Calculated properties

[DFT-HSE06] rutile SnO2, zinc atom occupying a tin lattice site, charge +1, spin 3/2, about Cs symmetry, nucleus: Sn with 6 O at 2.00 to 2.16 Å, 2.16 Å from the atom with the most spin, mean of 2 alike (remark: a lower, rearranged state exists; the isotropic part lacks core polarization): principal ¹¹⁹Sn hyperfine coupling constant of smallest magnitude = 44.6 MHz, ¹¹⁹Sn HFC tensor principal value (second largest in magnitude) = 46.6 MHz, largest-magnitude ¹¹⁹Sn A-tensor principal component = 52.0 MHz